{"formula": "Zr2Be2Cl", "sg": "P63/mmc, #194", "xc": "r2SCAN", "E_form [eV/atom]": -0.69}
{"formula": "Sr29La2O32", "sg": "I4/mmm, #139", "xc": "HSE06", "E_form [eV/atom]": -2.80}
{"formula": "Na2Sr(O2)2", "sg": "C2/m, #12", "xc": "HSE06", "E_form [eV/atom]": -1.41}
{"formula": "UTaC2", "sg": "P63/mmc, #194", "xc": "r2SCAN", "E_form [eV/atom]": -0.56}
{"formula": "TlYO3", "sg": "Ibca, #73", "xc": "HSE06", "E_form [eV/atom]": -2.12}
{"formula": "RbAl3Sb2Te2", "sg": "I-4m2, #119", "xc": "r²SCAN+rVV10", "E_form [eV/atom]": -0.57}
{"formula": "NiAuZn", "sg": "P4mm", "xc": "vdW-DF-cx", "E_form [eV/atom]": -0.16}
{"formula": "calcium metavanadate (CaV2O6)", "sg": "C2/m, #12", "xc": "r2SCAN", "E_form [eV/atom]": -2.82, "experiment": "formation enthalpy = -2329.3 kJ/mol (single crystal, 298 K)"}
{"formula": "TlAgO2", "sg": "R-3m, #166", "xc": "r2SCAN", "E_form [eV/atom]": -0.55}
{"formula": "Ta16Au3C8Sb3", "sg": "Imm2, #44", "xc": "r2SCAN", "E_form [eV/atom]": -0.53}
{"formula": "Zr3Al2Si", "sg": "C2/c", "xc": "r2SCAN", "E_form [eV/atom]": -0.68}
{"formula": "ordered In1.5Al0.5Se0.5S2.5", "sg": "P31, #144", "xc": "HSE06", "E_form [eV/atom]": -0.80}
{"formula": "Fe6O7", "sg": "C2, #5", "xc": "r²SCAN+U+rVV10", "E_form [eV/atom]": -1.47}
{"formula": "quicklime (CaO)", "sg": "P63/mmc, #194", "xc": "r2SCAN", "E_form [eV/atom]": -3.05, "experiment": "CaO (Fm-3m): formation enthalpy = -635.09 kJ/mol"}
{"formula": "Heusler Ru2TaAl", "xc": "r²SCANh", "E_form [eV/atom]": -0.97}
{"formula": "CuTaF6", "sg": "R-3, #148", "xc": "r2SCAN", "E_form [eV/atom]": -2.92}
{"formula": "SbP3N6", "sg": "P-43m, #215", "xc": "r²SCAN+rVV10", "E_form [eV/atom]": -0.39}
{"formula": "Sn16HTe16", "sg": "I4mm", "case": "no spin", "xc": "r²SCAN+rVV10", "E_form [eV/atom]": -0.24}
{"formula": "Mg3Ir8Ge4", "sg": "Pm-3m", "xc": "r2SCAN", "E_form [eV/atom]": -0.33}
{"formula": "Zr2O3", "sg": "P-4m2", "xc": "r2SCAN", "E_form [eV/atom]": -3.39}
{"formula": "Ta9Au2", "sg": "I4/mmm, #139", "xc": "r2SCAN", "E_form [eV/atom]": -0.07}
{"formula": "ScNbSi2", "sg": "P21/m, #11", "xc": "r2SCAN", "E_form [eV/atom]": -0.75}
{"formula": "cubic BTO", "xc": "r2SCAN", "E_form [eV/atom]": -3.41, "experiment": "BaTiO3 (P4mm): formation enthalpy = -1653 kJ/mol, or -3.4266 eV/atom (298 K)"}
{"formula": "Pt3Rh4Se13", "sg": "P3, #143", "xc": "r²SCAN+rVV10", "E_form [eV/atom]": -0.41}